Task: estimate the r2SCAN+rVV10 result for P42/nmc-phase ZrO₂ with 6.25% Gd and 3.12% Si cation substitution, compensated by vacancies on 1.56% of the O sites (zero external stress, random alloy modelled by one Zr₂₉Gd₂SiO₆₃ SQS).
Answer: effective coordination number of oxygen 3.2 and average bond length of O 2.128 Å

Task: estimate the r2SCAN+rVV10 result for the tetragonal (P42/nmc) phase of Hf₀.₅Zr₀.₅O₂ doped with Ca on 3.12% of cation sites, with 1.56% of the O sites vacant for charge compensation (in-plane lattice fixed to the polar phase's (001) plane at -2% biaxial strain, most stable orientation of this phase, one Zr₁₆Hf₁₅CaO₆₃ special quasirandom structure).
Answer: effective coordination number of oxygen 3.3 and average bond length of O 2.141 Å

Task: estimate the r2SCAN+rVV10 result for the tetragonal (P42/nmc) phase of Hf₀.₅Zr₀.₅O₂ doped with Be on 3.12% of cation sites, with 1.56% of the O sites vacant for charge compensation (in-plane lattice fixed to the polar phase's (001) plane at -2% biaxial strain, most stable orientation of this phase, one Zr₁₆Hf₁₅BeO₆₃ special quasirandom structure).
Answer: effective coordination number of oxygen 3.3 and average bond length of O 2.107 Å

Task: estimate the r2SCAN+rVV10 result for Hf₀.₂₅Zr₀.₇₅O₂ (Pbcn, SG 60) with cerium at 3.12% of cation sites (zero external stress, random alloy modelled by one Zr₂₄Hf₇CeO₆₄ SQS).
Answer: effective coordination number of oxygen 2.9 and average bond length of O 2.096 Å

Q: What does r2SCAN+rVV10 give for Hf₀.₅Zr₀.₅O₂ in the antipolar Pbca structure with a cation-site Si doping level of 6.25% (in-plane lattice fixed to the polar phase's (111) plane at +3% biaxial strain, most stable orientation of this phase, one Hf₁₅Zr₁₅Si₂O₆₄ special quasirandom structure)?
A: The effective coordination number of oxygen is 3.1 and the average bond length of O is 2.101 Å.

Q: What does r2SCAN+rVV10 give for rock salt Al₀.₇₅Sc₀.₂₅N whose anion sites are 6.25% O and whose cation sites are 2.08% vacant, the vacancies compensating the O (zero external stress, random alloy modelled by one Al₃₅Sc₁₂N₄₅O₃ SQS)?
A: The effective coordination number of oxygen is 4.7 and the average bond length of O is 2.075 Å.

Task: estimate the r2SCAN+rVV10 result for monoclinic (P21/c) Hf0.5Zr0.5O2 with Sr on 3.12% of the cation sites and compensating vacancies on 1.56% of the O sites (clamped to the polar phase's (001) plane at -2% biaxial strain, in its own lowest orientation, one quasi-random Zr16Hf15SrO63 cell).
Answer: effective coordination number of oxygen 3.3 and average bond length of O 2.115 Å

Q: What does r2SCAN+rVV10 give for Ta- and N-doped o-Hf₀.₅Zr₀.₅O₂ (Pca2₁), Ta on 3.12% of cation sites and N on 1.56% of anion sites (zero external stress, random alloy modelled by one Zr₁₆Hf₁₅TaO₆₃N SQS)?
A: The effective coordination number of oxygen is 3.4, the average bond length of O is 2.136 Å, the effective coordination number of nitrogen is 3.6 and the average bond length of N is 2.101 Å.

Q: What does r2SCAN+rVV10 give for monoclinic P21/c Hf₀.₅Zr₀.₅O₂ with 3.12% Ge substitution on the cation sublattice and 3.12% uncompensated vacancies on the O sublattice (zero external stress, random alloy modelled by one Zr₁₆Hf₁₅GeO₆₂ SQS)?
A: The effective coordination number of oxygen is 3.4 and the average bond length of O is 2.129 Å.

Task: estimate the r2SCAN+rVV10 result for the tetragonal P42/nmc phase of Hf₀.₅Zr₀.₅O₂ with Al on 6.25% of the cation sublattice, 1.56% of O sites vacant for charge compensation and a further 3.12% vacant without compensation (zero external stress, random alloy modelled by one Hf₁₅Zr₁₅Al₂O₆₁ SQS).
Answer: effective coordination number of oxygen 3.1 and average bond length of O 2.105 Å

Q: What does r2SCAN+rVV10 give for m-phase HfO₂ (P21/c) containing yttrium at 6.25% and tantalum at 6.25% of all cations (in-plane lattice fixed to the polar phase's (001) plane at +2% biaxial strain, most stable orientation of this phase, one Hf₂₈Y₂Ta₂O₆₄ special quasirandom structure)?
A: The effective coordination number of oxygen is 3.4 and the average bond length of O is 2.125 Å.

Q: What does r2SCAN+rVV10 give for tetragonal (P42/nmc) Hf0.5Zr0.5O2 with Gd on 6.25% of the cation sites and compensating vacancies on 1.56% of the O sites (clamped to the polar phase's (001) plane at +2% biaxial strain, in its own lowest orientation, one quasi-random Hf15Zr15Gd2O63 cell) (remark: the tetragonal cell is distorted, and is tetragonal only on average)?
A: The effective coordination number of oxygen is 3.3 and the average bond length of O is 2.132 Å.

Task: estimate the r2SCAN+rVV10 result for Al-substituted polar orthorhombic Hf₀.₅Zr₀.₅O₂ with Al on 6.25% of cation sites and 1.56% of the O sites vacant to compensate it (in-plane lattice fixed to the polar phase's (001) plane at +3% biaxial strain, most stable orientation of this phase, one Hf₁₅Zr₁₅Al₂O₆₃ special quasirandom structure).
Answer: effective coordination number of oxygen 3.1 and average bond length of O 2.114 Å

Task: estimate the r2SCAN+rVV10 result for Ce-doped tetragonal Hf₀.₅Zr₀.₅O₂ (P42/nmc) with 6.25% of the cation sites substituted (in-plane lattice fixed to the polar phase's (001) plane at 0% biaxial strain, most stable orientation of this phase, one Hf₁₅Zr₁₅Ce₂O₆₄ special quasirandom structure).
Answer: effective coordination number of oxygen 3.2 and average bond length of O 2.150 Å

Q: What does r2SCAN+rVV10 give for polar orthorhombic (Pca21) Hf0.5Zr0.5O2 with Sc on 12.5% of the cation sites and compensating vacancies on 3.12% of the O sites ((001) film at +2% biaxial strain, one quasi-random Hf14Zr14Sc4O62 cell)?
A: The effective coordination number of oxygen is 3.3 and the average bond length of O is 2.143 Å.

Q: What does r2SCAN+rVV10 give for polar orthorhombic (Pca21) ZrO2 with La on 3.12% of the cation sites, Y on 3.12% of the cation sites and compensating vacancies on 1.56% of the O sites (stress-free, one quasi-random Zr30LaYO63 cell)?
A: The effective coordination number of oxygen is 3.4 and the average bond length of O is 2.149 Å.

Q: What does r2SCAN+rVV10 give for polar orthorhombic HfO₂ whose cation sites are 3.12% Al and 3.12% Gd, with 1.56% of the O sites vacant to compensate (zero external stress, random alloy modelled by one Hf₃₀AlGdO₆₃ SQS)?
A: The effective coordination number of oxygen is 3.3 and the average bond length of O is 2.119 Å.

Task: estimate the r2SCAN+rVV10 result for polar orthorhombic (Pca21) Hf0.5Zr0.5O2 with Ge on 6.25% of the cation sites ((001) film at -3% biaxial strain, one quasi-random Hf15Zr15Ge2O64 cell).
Answer: effective coordination number of oxygen 3.2 and average bond length of O 2.089 Å

Q: What does r2SCAN+rVV10 give for non-polar orthorhombic (Pbcn) Hf0.5Zr0.5O2 with Sc on 6.25% of the cation sites, compensating vacancies on 1.56% of the O sites and uncompensated vacancies on 1.56% of the O sites (zero external stress, random alloy modelled by one Hf₁₅Zr₁₅Sc₂O₆₂ SQS) (remark: an electronic state is unsure)?
A: The effective coordination number of oxygen is 2.9 and the average bond length of O is 2.084 Å.

Q: What does r2SCAN+rVV10 give for the tetragonal (P42/nmc) phase of Hf₀.₅Zr₀.₅O₂ doped with Gd on 12.5% of cation sites, with 3.12% of the O sites vacant for charge compensation (in-plane lattice fixed to the polar phase's (001) plane at +2% biaxial strain, most stable orientation of this phase, one Hf₁₄Zr₁₄Gd₄O₆₂ special quasirandom structure) (remark: the tetragonal cell is distorted, and is tetragonal only on average)?
A: The effective coordination number of oxygen is 3.3 and the average bond length of O is 2.164 Å.

Q: What does r2SCAN+rVV10 give for non-polar orthorhombic (Pbcn) Hf0.5Zr0.5O2 with La on 6.25% of the cation sites and F on 3.12% of the anion sites (stress-free, one quasi-random Hf15Zr15La2O62F2 cell)?
A: The effective coordination number of oxygen is 2.8, the average bond length of O is 2.092 Å, the effective coordination number of fluorine is 2.6 and the average bond length of F is 2.254 Å.

Q: What does r2SCAN+rVV10 give for P42/nmc-phase ZrO₂ with 6.25% Gd and 6.25% Ga cation substitution, compensated by vacancies on 3.12% of the O sites (zero external stress, random alloy modelled by one Zr₂₈Gd₂Ga₂O₆₂ SQS)?
A: The effective coordination number of oxygen is 3.3 and the average bond length of O is 2.142 Å.

Task: estimate the r2SCAN+rVV10 result for monoclinic (P21/c) HfO2 with Ca on 6.25% of the cation sites and Mo on 6.25% of the cation sites (stress-free, one quasi-random Hf28Ca2Mo2O64 cell).
Answer: effective coordination number of oxygen 3.3 and average bond length of O 2.114 Å

Task: estimate the r2SCAN+rVV10 result for wurtzite AlN with Mg on 4.17% of the cation sites and O on 4.17% of the anion sites (stress-free, one quasi-random Al46Mg2N46O2 cell).
Answer: effective coordination number of oxygen 3.8 and average bond length of O 1.925 Å

Task: estimate the r2SCAN+rVV10 result for Mg-substituted polar orthorhombic Hf₀.₅Zr₀.₅O₂ with Mg on 3.12% of cation sites and 1.56% of the O sites vacant to compensate it ((001) thin film under 0% biaxial strain, one quasirandom Zr₁₆Hf₁₅MgO₆₃ supercell).
Answer: effective coordination number of oxygen 3.4 and average bond length of O 2.134 Å

Q: What does r2SCAN+rVV10 give for the tetragonal (P42/nmc) phase of Hf₀.₅Zr₀.₅O₂ doped with Zn on 3.12% of cation sites, with 1.56% of the O sites vacant for charge compensation (in-plane lattice fixed to the polar phase's (001) plane at 0% biaxial strain, most stable orientation of this phase, one Zr₁₆Hf₁₅ZnO₆₃ special quasirandom structure)?
A: The effective coordination number of oxygen is 3.2 and the average bond length of O is 2.132 Å.

Q: What does r2SCAN+rVV10 give for antipolar Pbca HfO₂ co-doped with 6.25% Al and 6.25% Y on the cation sublattice and charge-compensated by 3.12% vacancies on the O sublattice (zero external stress, random alloy modelled by one Hf₂₈Al₂Y₂O₆₂ SQS)?
A: The effective coordination number of oxygen is 3.3 and the average bond length of O is 2.111 Å.

Task: estimate the r2SCAN+rVV10 result for Ge-substituted Zn₀.₆₇Mg₀.₃₃O in the zinc blende structure, 2.08% of cation sites, charge-balanced by empty cation sites (2.08% of cation sites) (zero external stress, random alloy modelled by one Zn₃₀Mg₁₆GeO₄₈ SQS).
Answer: effective coordination number of oxygen 3.9 and average bond length of O 1.957 Å

Task: estimate the r2SCAN+rVV10 result for tetragonal (P42/nmc) ZrO₂ co-doped with 6.25 at.% Si and 6.25 at.% Sn (cation basis) (zero external stress, random alloy modelled by one Zr₂₈Si₂Sn₂O₆₄ SQS) (remark: the tetragonal cell is distorted, and is tetragonal only on average).
Answer: effective coordination number of oxygen 2.9 and average bond length of O 2.073 Å

Q: What does r2SCAN+rVV10 give for antipolar Pbca ZrO₂ co-doped with 6.25% La and 3.12% Si on the cation sublattice and charge-compensated by 1.56% vacancies on the O sublattice (zero external stress, random alloy modelled by one Zr₂₉La₂SiO₆₃ SQS)?
A: The effective coordination number of oxygen is 3.2 and the average bond length of O is 2.118 Å.

Task: estimate the r2SCAN+rVV10 result for the tetragonal (P42/nmc) phase of Hf₀.₅Zr₀.₅O₂ doped with Cd on 3.12% of cation sites, with 1.56% of the O sites vacant for charge compensation (zero external stress, random alloy modelled by one Zr₁₆Hf₁₅CdO₆₃ SQS).
Answer: effective coordination number of oxygen 3.3 and average bond length of O 2.148 Å